According to r2SCAN+rVV10, TaCl$_{5}$ on unpassivated AlN(10$\bar{1}$0) (adsorbed without dissociation, 1.08/nm²) (remark: partly dissociated, with a bond stretched by over 18%; at best metastable, as a reacted form is lower in r2SCAN+rVV10) has a shortest bond from adsorbate Cl to surface Al of 2.21 Å, a shortest bond from adsorbate Ta to surface N of 2.05 Å and a largest change in Ta-Cl bond length on adsorption of 0.413 Å.